First-principles data

Formula & Space group & Case & Method & Theoretical direct band gap [eV] \\
\hline
wolframite-type InVO4 & P2/c & +1.5% biaxial strain in the (100) plane & HSE12s & 3.221 \\